InGaZnO4 (amorphous), O atom (neighbours Ga at 1.96 Å (which has 4 O), Ga at 2.00 Å (4 O), Ga at 2.02 Å (5 O), In at 2.17 Å (5 O); 2.41 Å from the defect) at an O vacancy (charge +2; the missing O was bonded to 1 In, 2 Ga and 1 Zn; nearest metals In at 2.3 Å, Zn at 2.3 Å, Ga at 2.4 Å, Ga at 2.7 Å and Ga at 2.9 Å) by HSE06 on r²SCAN geometries (remark: such values missed their lab check; a learned potential made the glass; includes a lasting rearrangement of the glass) → ¹⁷O quadrupole coupling constant (C_Q) -2.98 MHz, electric-field-gradient (EFG) asymmetry η 0.10